First-principles data

Mg4Zn3NiO8 in P3m1, trigonal by AM05+U (remark: doubtful: it includes the strain energy of another functional's geometry) => ΔH_mix relative to MgZnO2 (P3m1) and MgNiO2 (P3m1) -6.920 meV/atom